{"formula": "amorphous InGaZnO4 with a low mass density of 5.53 g cm⁻³", "case": "O atom (bonded to 1 In, 1 Ga and 2 Zn; 2.71 Å from the defect) at an O vacancy holding one H (charge +1; as H on metal; the missing O was bonded to 1 In and 2 Ga; nearest metals Ga at 1.7 Å, In at 2.2 Å, Ga at 2.5 Å, Zn at 3.0 Å and Ga at 3.5 Å)", "xc": "LAK on r2SCAN geometries", "remark": "such values missed their lab check; a learned potential made the glass", "¹⁷O C_Q [MHz]": 1.24}